Simulation summary

We ran r2SCAN+rVV10 on Cs2Pd3Se4 [Fmmm, orthorhombic] and found that its formation energy per atom is -0.86 eV atom⁻¹.
When ordered MgTe0.25Se0.75 [R3m, rhombohedral] is calculated with r2SCAN+rVV10, the shear modulus is 16 GPa and the modulus of elasticity is 43 GPa.
When Zn2PbSiP4 [I-4] is calculated with r2SCAN meta-GGA, the bulk modulus B_0 is 77 GPa.
We ran r2SCAN meta-GGA on the (012) surface of Sr2Ga3Sn [Fmmm] and found that its surface energy is 0.75 J/m².
We ran r2SCAN meta-GGA on Sr2CuGeSi2 [Fmmm, orthorhombic] and found that its atomic volume is 23.0 Å3/atom.
We ran r2SCAN meta-GGA on Os2NbGa [Fm-3m, cubic] and found that its bulk modulus B_0 is 280 GPa.
As measured, GdVO4 (I41/amd) has a density of 5.47 g/cm³ (single crystal). We ran r2SCAN meta-GGA on zircon-type GdVO4 and found that its density is 5.48 g/cm3, its energy above the convex hull of competing phases is -212 meV/atom and its cohesive energy of the solid is 6.59 eV atom⁻¹.
When K2Mg2Be3F12 [P213, cubic] is calculated with r2SCAN meta-GGA, the formation energy per atom is -3.56 eV atom⁻¹.